Computed values

compound & space group & case & method & off-center displacement of Ba [Å] \\
\hline
β-Ga2O3 & C2/m & Ba on Ga's site, tetrahedral Ga site, charge -1 & r²SCAN & 0.09 \\